Computed values

According to HSE, Hf₄SnPbAs₆ (space group I-42m, No. 121) (at the lattice parameters of Hf₄PbGeAs₆) has a density of states within about 0.4 eV of the Fermi energy of 0.332 states/eV per atom. According to r²SCAN+rVV10, TaSn₃S₅TeSe₂ (space group Pm, No. 6) has a density of states within about 0.4 eV of the Fermi energy of 0.203 states/eV per atom, an ω_max(Γ) of the simulation cell of 333.2 cm-1 and an E_mix (ref. TaSn₃S₅Se₃ and TaSn₃S₅Te₃, both Pm) of 6.664 meV atom⁻¹. According to BEEF-vdW, CuRhPt₄Al₆ (space group I4/mmm, No. 139) has a density of states within about 0.4 eV of the Fermi energy of 0.341 states/eV per atom. According to GGA-PBEsol, Zr8AgAuGa2 (space group P422) has a density of states within about 0.4 eV of the Fermi energy of 1.144 states/eV per atom and an E_mix (ref. Zr₄AgGa and Zr₄AuGa, both I422) of 1.007 meV atom⁻¹. At the HSE level, Cs₂RbNi₃H₉ (space group R-3m, No. 166) shows a density of states within about 0.4 eV of the Fermi energy of 0.206 states/eV per atom. At the GGA-PBEsol level, Cu₃AsSeS₃ (space group R3m, No. 160) shows a density of states within about 0.4 eV of the Fermi energy of 0.418 states/eV per atom, a G_Hill of 25.00 GPa, a polycrystalline Young's modulus (Hill) of 68.01 GPa, an ω_max(Γ) of the simulation cell of 325.1 cm-1, an E_mix (ref. Cu₃AsS₄ and Cu₃AsSe₄, both P-43m) of 4.541 meV atom⁻¹ and a Hill-averaged Poisson ratio of 0.360. According to HSE, Pd₂AgGa (space group P4/mmm, No. 123) has a density of states within about 0.4 eV of the Fermi energy of 0.227 states/eV per atom and an ω_max(Γ) of the simulation cell of 219.0 cm-1. According to LDA, SnGe₄C₇ (space group P3m1, No. 156) has a density of states within about 0.4 eV of the Fermi energy of 0.170 states/eV per atom.